At the PBEsol on r2SCAN+rVV10 geometries level, a shorted capacitor of polar (Pca21) Hf0.5Zr0.5O2 (001) between Mo(110) electrodes (8 cation planes thick, ordered alloy, bcc Mo strained to fit the film, abrupt single-domain model, polarization counted from cubic fluorite, with 1/2 N added for each outermost cation at its top interface, at the bottom electrode) (remark: the same calculation in r2SCAN+rVV10 missed its lab check; includes any change in the interface's bonding) shows an electron barrier change ΔΦ_n upon polarization switching (away from the electrode minus toward it) of -0.04 eV.
At the PBEsol on r2SCAN+rVV10 geometries level, a ferroelectric Pca2_1 Hf0.5Zr0.5O2(001) film sandwiched between W(110) electrodes under short-circuit conditions (8 cation planes thick, ordered alloy, bcc W strained to fit the film, abrupt single-domain model, polarization counted from cubic fluorite, with Nb in place of all the outermost cations and 1/2 O added for each outermost cation at its top interface, at the top electrode) (remark: the same calculation in r2SCAN+rVV10 missed its lab check; includes any change in the interface's bonding) shows an electron barrier change ΔΦ_n upon polarization switching (away from the electrode minus toward it) of 0.07 eV.